Calculated properties

the gas-phase protolysis GeCl4 + PH3 → GeCl3PH2 + HCl by ωB97X-D3(BJ) → length of the first reactant's germanium–chlorine bond undergoing reaction 2.11 angstrom, MBO(Ge–Cl) for the reacting bond in the first reactant 1.12, Hirshfeld charge of Ge in the first reactant 0.42 e, H–P interatomic distance for the bond undergoing reaction in the second reactant 1.42 angstrom, Mayer bond order of the reacting H-P bond in the second reactant 0.98
surface reaction Rh(CH2CHCH2)(CO)2(ads) → Rh(CO)2(ads) + CH2CHCH2(ads) on Rh(211) at an initial CH2CHCH2 coverage of 1.9 nm⁻², in-plane cell area 1.07 nm² by optB88-vdW//rev-vdW-DF2 (remark: the same calculation in rev-vdW-DF2 missed its lab check on clean surfaces' barriers; the layer rearranges into a higher form than its reference, and a lower one may exist) → Ea from the adsorbed reactant 0.09 eV, transition-state energy relative to the gas-phase reactant -3.42 eV
amorphous In-Ga-Zn oxide (In:Ga:Zn = 2:3:1), Ga atom (bonded to 4 O; 3.77 Å from the defect) at an O vacancy (charge +2; the missing O was bonded to 2 In, 1 Ga and 1 Zn; nearest metals In at 2.0 Å, Zn at 2.0 Å, In at 2.4 Å, Ga at 2.6 Å and Ga at 3.6 Å) by r2SCAN meta-GGA (remark: not checked against measurements; a learned potential made the glass; without the cell's charged background, about 0.2 eV higher per unit of positive charge; with the core hole its sign may differ) → initial-state Ga 1s core-level shift (CLS) from the mean Ga binding energy in the defect-free film 0.18 eV, initial-state contribution to the Ga 1s binding energy shift, referenced to the same atom with no defect present -0.17 eV
acid–base equilibrium [Sc(C2HO4)(H2O)5]²⁺ ⇌ H⁺ + [Sc(C2O4)(H2O)5]⁺ in aqueous medium, ligand, in any protonation state: oxalate by ωB97M-V/C-PCM//B3LYP-D4 with no outer waters and a literature proton hydration energy (remark: the same calculation in ωB97M-V/SMD missed its lab check) → acidity constant pK_a at 25 °C -7.8
Ti5Si3(0001), Si/Ti-terminated: CH* → C* + H* by harmonic transition-state theory on RPBE//rev-vdW-DF2 (remark: the program warned about an electronic state) → lg(k_fwd/s⁻¹) at 200 °C 2.5, lg(k_fwd/s⁻¹) at 300 °C 4.3, lg(k_fwd/s⁻¹) at 400 °C 5.5
amorphous GaZnO_x (Ga/Zn = 1/2), O atom (bonded to 5 Zn; to 4 Zn without the defect; 2.90 Å from the defect) at interstitial H (charge -1; as H on metal; nearest metals Zn at 1.6 Å, Zn at 2.0 Å, Zn at 2.4 Å, Ga at 2.5 Å and Ga at 2.9 Å) by HSE06 on r²SCAN geometries (remark: such values missed their lab check; a learned potential made the glass; usually not the lowest form at this charge; includes a lasting rearrangement of the glass) → ¹⁷O quadrupole coupling C_Q (eQV_zz/h) -1.10 MHz
Zr–O bond cleavage in Zr(OH)F2-OZr(OH)3 (a cluster model of ZrO2) by HF2⁻ in aqueous solution, 3 additional explicit H₂O, etchant at 1 mol L⁻¹, path starting with binding of the new group at the metal center by ωB97M-V/SMD//B3LYP-D4 (remark: this method missed its lab check; includes the metal's uptake of water; the metal may hold too few waters; forms with a further bridge, which can be much lower, were left out) → ΔEel(separated reactants → reactant complex) -164.9 kJ mol⁻¹, relative electronic energy of TS1 (Zr–F formation and H transfer, separated reactants set to zero) -140.6 kJ mol⁻¹, electronic energy of the first intermediate (bond intact, new non-water ligand on the metal) relative to the separated reactants -226.9 kJ mol⁻¹, electronic energy of the second transition state relative to the separated reactants (Zr-F forms, Zr-O breaks and H transfer) -180.0 kJ/mol, electronic energy of IM2 (uncleaved, with a new non-water group attached to the metal) relative to the sum of the isolated reactant energies -250.7 kJ mol⁻¹, TS3 electronic energy (Zr-O bond breaks, vs. free reactants) -202.3 kJ mol⁻¹
Pt_i in amorphous Ru50Zr50, relaxed from the largest voids, site-averaged by r2SCAN meta-GGA (remark: a learned potential made the glass) → Pt Bader charge at the local minimum -1.71 e, atomic volume of Pt at its relaxed site from Bader analysis 24.6 Å^3, magnetic moment on Pt at its relaxed site 0 Bohr magnetons, shortest interatomic distance from Pt after relaxation 2.67 angstrom